Simulation summary

[HISS] indium gallium zinc oxide (InGaZnO4) in P2/m, monoclinic, lithium–vacancy complex (Li_{Zn}–Va_{In}), cation-ordered model, 6-fold O-coordinated In site, mean neighbour distance 2.19 Å, spin moment 2 μB at charge 0 and 1 μB at charge -1 (remark: the same atoms are lower as another defect; such barriers missed their lab check, and real ones can be far lower): classical electron trapping barrier from configuration-coordinate potential energy curves, defect charge 0 before capture = 0.20 eV, nonradiative electron capture barrier in the Marcus approximation, charge state 0 before capture = 0.23 eV, Marcus barrier for hole capture in charge state -1 = 0.02 eV
[r2SCAN on r2SCAN+rVV10 geometries] gaseous xenon difluoride (XeF2), F atom (bonded to Xe; one of 2 alike), isolated molecule: ground-state Bader charge of F = -0.60 e, Bader charge of F with the core hole (hole charge included) = 0.05 e
[HSE06-D3//r2SCAN+rVV10] adsorbed NO on fluorinated monoclinic-phase HfO2(001) with a bridging F density of 7.6 nm⁻², molecular adsorption, coverage 0.95 nm⁻² (remark: not checked against measurements; one of several forms of this termination; the surface is metastable, as it has a lower form): adsorption energy, negative when adsorption is favourable = -0.47 eV
[HSE] regular Zn-O bond near the a-HfO2/a-InGaZn4O7 interface, 0.2 Å into the amorphous HfO2 from interface 1, total charge 0, reaction: among the atoms of Zn-O + H2O, a step that breaks O-Hf and O-H and forms Ga-O, Zn-O, Zn-O, O-Hf and O-H (remark: one path at one site in one model; a more direct path may be much lower; an end point may not be fully relaxed; the products have a lower arrangement; not checked against measurements): reverse activation energy = 0.27 eV
[rev-vdW-DF2] Sc(CH3NC(CH3)NCH2)(Me-amd)2 adsorbed on Sc/Si-terminated ScSi(010) (axes c < a < b), Me-amd: N,N'-dimethylacetamidinate (remark: the program warned about an electronic state): net QTAIM charge on the adsorbate = -1.06 e, change in work function due to adsorption of one adsorbate per 1.6 nm² = -0.65 eV, maximum harmonic vibrational wavenumber of the adsorbate = 3067 cm⁻¹
[r²SCAN] diamond-cubic Ge in Fd-3m, Cr on Ge's site: unpaired electron number in the q = 0 state = 2, unpaired electron number in the q = -1 state = 3, Cr local moment for q = 0 (PAW sphere) = 2.76 μB, Cr local moment for q = -1 (PAW sphere) = 2.96 μB
[r2SCAN+rVV10//rev-vdW-DF2] the reaction EtCpH* → (EtCp)* + H* on Ni-terminated δ-Ni2Si(100) (axes b < a < c), EtCpH: 1-ethylcyclopentadiene (remark: the same calculation in rev-vdW-DF2 missed its lab check): barrier height from the adsorbed reactant to the transition state = 0.80 eV, transition-state level on the energy profile, with the gas-phase reactant as zero = -1.69 eV
[GGA-PBEsol] Σ65 (810)[001] symmetric tilt grain boundary in fcc Rh (remark: the same calculation in r2SCAN missed its lab check): σ_GB (grain boundary energy) = 1.657 J/m^2